Calculations on HfNb3Pt4Si4 (space group Pm) with PET-OMat-S (machine-learned potential) (remark: without LO-TO splitting) yield a highest phonon wavenumber at q = 0 (without LO–TO splitting) of 399 cm^-1.